Simulation summary

PBEsol + defect scattering theory gives Al6Re (Cmcm, No. 63) (remark: not checked against measurements; this defect holds the excess only below a site fraction of about 3e-09 at 400 °C; only the initial slope, as a whole at.% may add far less; may not be converged with the cell's size) a residual resistivity per at.% of excess Re (dilute limit, with Al vacancy as the compensating defect, at the 8f Al site) of 266 μΩ cm.
r2SCAN gives low-density a-InGaZnO4 containing one V_O, ρ = 4.75 g cm⁻³ (averaged over samples, EF at the CBM, relative to ½O2) (remark: a learned potential made the glass; not checked against measurements) a sum of the lowest formation energy and the long-range migration barrier, charge +2 of 4.09 eV.
binary-encounter-Bethe (BEB) theory on Hartree-Fock orbitals with an ωB97M-V threshold predicts that gaseous ZnEtPh (name: ethyl(phenyl)zinc) (remark: not checked against measurements) has a Maxwellian-averaged ionization rate coefficient at an electron temperature of 2 eV of 7.9e-16 m³/s, a Maxwellian-averaged ionization rate coefficient at an electron temperature of 3 eV of 5.4e-15 m³/s, a Maxwellian-averaged ionization rate coefficient at an electron temperature of 5 eV of 3.1e-14 m³/s and a Maxwellian-averaged ionization rate coefficient at an electron temperature of 10 eV of 1.5e-13 m³/s.
HSE06+rVV10 on r2SCAN+rVV10 geometries predicts that isolated Hf atom on a suspended pristine 1H-MoSe2 monolayer (remark: the same calculation in r2SCAN+rVV10 missed its lab check; a lower state that displaces an atom of the sheet isn't counted) has a maximum binding energy over all sites, relative to the free atom (positive = bound) of 4.33 eV.
PBEsol predicts that C at the Mo(110)/TiN(111) coincidence interface with Ti-terminated TiN (one solute per 0.98 nm² of interface, lattice-matched at 14:13 surface cells with a 0.8° twist, mismatch strain of 0.2% and -2.7% taken up by TiN) (remark: the same calculation in r2SCAN missed its lab check; an idealized interface, with no sites tried inside the TiN) has a Rice-Wang ΔW_sep per solute, solute retained on the cleaved TiN surface (< 0 embrittling) of 0.92 eV.
DD-r2SCAN predicts that Mg replacing Si in quartz (silicon(IV) oxide) (P3_221, No. 154) (net spin moment: 1 μB for charge +1, 0 μB for charge 0) (remark: it has rearranged away from the named sites; the same atoms are lower as another defect; such barriers missed their lab check, and real ones can be far lower) has a Marcus barrier height for hole trapping at the defect with charge 0 of 0.23 eV.
unimolecular rate theory on ωB97M(2)//PBE0-D3(BJ) gives gaseous AlBr3 (10 Pa in N2 diluent (100 Pa)) (remark: the same calculation in ωB97M-V missed its lab check on main-group rates) a common logarithm of the upper bound to the total one-step unimolecular thermal decomposition rate in s⁻¹ at 100 °C of -42.5, a common logarithm of the upper bound to the total one-step unimolecular thermal decomposition rate in s⁻¹ at 200 °C of -30.8, a common logarithm of the upper bound to the total one-step unimolecular thermal decomposition rate in s⁻¹ at 300 °C of -23.3 and a common logarithm of the upper bound to the total one-step unimolecular thermal decomposition rate in s⁻¹ at 400 °C of -18.1.
ωB97X-D3(BJ) gives gaseous AlMe2(SiH3)⁻ (doublet, anion of: dimethyl(silyl)aluminium) a ZPVE of 2.559 eV.
RPBE//rev-vdW-DF2 predicts that *CH3NH2 → *CH2NH2 + *H on CoSi2(111) (Si-terminated) has an activation energy (Ea) relative to the adsorbed reactant state of 1.62 eV and an apparent activation energy relative to the gas-phase reactant of 1.04 eV.
r2SCAN+rVV10//rev-vdW-DF2 gives H transfer from NH3* to Me-amd* to form HMe-amd* and NH2* on Ir(111) (HMe-amd: N,N'-dimethylacetamidine, Me-amd: N,N'-dimethylacetamidinate) (remark: not checked against measurements) a reaction energy for separately adsorbed reactants and products of 0.42 eV.
rev-vdW-DF2 predicts that scission of surface-bound Al(CH3)I2 into surface-bound AlI2 and CH3 on the Al termination of θ-CuAl2(001) (remark: this method puts whole depositions too far uphill) has a reaction energy for separately adsorbed reactants and products of 0.13 eV.
r2SCAN+rVV10 gives the ligand transfer F* + Si(CH3)4 → CH3* + SiF(CH3)3, which hands CH3 to a top Hf atom (originally bonded to 5 F and 3 O) on fluorinated (-111)-oriented slab of monoclinic HfO2 with 18.3 × 10¹⁴ fluorine atoms per cm² (simulation cell with a 1.31 nm² cross-section parallel to the surface) (remark: not checked against measurements; other bonds change too; the product has a lower form; the starting site has a lower form; the surface is metastable, as it has a lower form) an energy change of reaction, separated reactants to products after desorption of 1.51 eV and an energy of the desorbed gaseous product relative to its adsorbed state of 1.23 eV.
HISS predicts that a Si interstitial in beta-trisilicon tetranitride (P6_3/m, No. 176) (net spin moment: 0 μB for charge 0, 1 μB for charge -1) (remark: the spin is unsure; this method missed its lab check) has a (0/1-) defect level above the top of the valence band of 4.60 eV and a (0/1-) defect level below the bottom of the conduction band of 2.03 eV.
HSE06-D3(BJ)//r2SCAN+rVV10 gives bis(tert-butylimido)bis(dimethylamido)molybdenum adsorbed on a full inhibitor layer of butylphosphonic acid (bound by BuPO3H2 + OH* → PC4H10O3* + H2O; 5.4 per nm²), less one molecule per cell, on amorphous Al2O3 with 7.2 OH per nm² (1.11 nm² cell) (remark: not checked against measurements; crowded by its periodic images; one patch of a glass that a learned potential made; the reference layer relaxed to a lower form; the slab has a lower form) a molecular adsorption energy, E(surface + molecule) − E(surface) − E(molecule) of -0.88 eV.
PBE0-D3(BJ) predicts that the gas-phase reaction Ti(OH)(OMe)3 → Ti(OH)(OMe)2 + OMe (remark: not checked against measurements) has a bond strength as the dissociation enthalpy at T = 298 K of 371.9 kJ mol⁻¹ and a reaction entropy at 298 K and 1 bar of 175 J/(mol K).
r2SCAN+rVV10 predicts that SiCl4 on Mo(110) bearing a (2×1) half layer of O at threefold sites (undissociated, 0.89 molecules/nm²) (remark: not checked against measurements; at best metastable, as a reacted form is lower in r2SCAN+rVV10) has an electronic adsorption energy ΔE_ads, exothermic negative of -0.55 eV.
r2SCAN + dilute-defect thermodynamics predicts that dipalladium silicide (Pd2Si) (P-62m, No. 189) (0.2 at% Si above stoichiometry) (remark: this method missed its lab check on diffusion in compounds; a lower path may exist; may depend on the cell's size; the crystal distorts easily, so it may depend on the cell) has a Q_eff for c-axis diffusion via divacancies at 300 °C, E_f + Em of 2.92 eV.
B2GP-PLYP-D3(BJ)//ωB97X-D3(BJ) predicts that the gas-phase dissociative ionization e⁻ + HfCpBr → HfCp⁺ + Br + 2 e⁻ (remark: not checked against measurements; a ground state's spin is unsure) has a thermodynamic energy threshold E_thr at 0 K of 10.82 eV.
HSE06 gives Co on In's site in zinc-blende InP (F-43m) (charge -1, 3 unpaired electrons) a Co-P bond length (4 nearest P atoms) of 2.40 Å and a stretching force constant between cobalt and each of its 4 nearest phosphorus atoms of 4.2 eV/Å².
HSE06 on r2SCAN geometries predicts that a Ga atom (neighbours O at 1.85, 1.88, 1.92 and 2.22 Å; nearest metal Ga at 3.00 Å; 1.54 Å from the defect) with the most spin in its sphere at an O vacancy (charge +1; the missing O was bonded to 3 Ga; nearest metals Ga at 1.5 Å, Ga at 1.8 Å, Ga at 2.3 Å, Ga at 3.2 Å and Ga at 3.3 Å) in am-Ga2O3 (remark: a learned potential made the glass; this form is never the stable one in HSE06) has a l = 0 component of the spin population in the atom's PAW augmentation sphere of 0.061 electrons, a p-electron spin moment of the atom within its PAW sphere of 0.073 electrons and an atomic d spin population ρd within the PAW radius of 0.016 electrons.
PBEsol predicts that anatase TiO2 with 1 Ba for Ti and 1 O vacancy in 16 formula units (lowest arrangement found, stress-free, space group P1, the ideal anatase cell's axes a ≤ b) (remark: the same calculation in r2SCAN+rVV10 missed its lab check; the anatase cell is partly reconstructed; functionals disagree on whether it's polar; the cell is polar, so this may be a frozen ferroelectric's response) has a frequency of the a-polarised soft phonon of 46 cm^-1, a soft phonon frequency for polarization along b of 142 cm^-1, a frequency of the soft mode polarized along c of 350 cm^-1, a relative contribution of the soft mode to the lattice dielectric constant along a of 0.10, a fractional soft-mode contribution to ε_ion along b of 0.12 and a soft-mode fraction of the ionic dielectric constant along c of 0.09.
HSE06 on r2SCAN geometries gives an In atom (bonded to 5 O; 2.48 Å from the defect) at an O vacancy holding two H (charge 0; as two H on metals; the missing O was bonded to 4 Zn; nearest metals Zn at 1.9 Å, Zn at 2.0 Å, Zn at 2.1 Å, Zn at 2.1 Å and Zn at 3.7 Å) in non-crystalline In–Ga–Zn oxide with [In]:[Ga]:[Zn] = 1:1:4 (remark: such values missed their lab check, which had only other elements; a learned potential made the glass; includes a lasting rearrangement of the glass) an indium-115 quadrupolar coupling C_Q of 199 MHz.
ωB97X-D3(BJ) predicts that gaseous TiOI2 (name: diiodooxotitanium) has a ZPVE of 0.127 eV.
ωB97X-D3(BJ) gives gaseous GaH3(NCMe)⁻ (doublet, anion of: (acetonitrile)trihydridogallium) a Ga–H distance (center to ligand) of 1.609 Å, a R_Ga–N of 1.985 Å, a minimum H-Ga-H angle of 112 °, a θ_max(H–Ga–H) of 113 °, a H-Ga-N bond angle (min.) of 105 ° and a largest H–Ga–N bond angle of 108 °.